Computed values

| crystal | space group | system | method | calculated E<sub>g</sub> [eV] |
|---|---|---|---|---|
| Hf<sub>2</sub>Nb<sub>2</sub>C<sub>3</sub> | C2/m | - | GAM | 0.00 |
| Ta<sub>3</sub>TiC<sub>2</sub>Ge<sub>2</sub> | P3m1 | - | HSE06 | 0.00 |
| CsCN5O2 | Cc | on the lattice of RbCN5O2 | HSE06 | 4.44 |
| Al<sub>8</sub>N<sub>2</sub>P<sub>4</sub>SbAs | Amm2 | ε_[001] = -2.25%, uniaxial | HSE06 | 0.00 |
| PbMoF<sub>6</sub> | R-3m | - | rev-vdW-DF2 | 0.00 |
| In<sub>5</sub>As<sub>3</sub>S<sub>3</sub> | Pmm2 | (010)-plane biaxial strain: +3.6% | r2SCAN | 0.62 |
| VNbO<sub>5</sub> | P4/nmm | ε_[100] = -0.75%, uniaxial | r2SCAN+D3(BJ) | 1.69 |
| TaPdTe4 | Cm | - | HSE06 | 0.00 |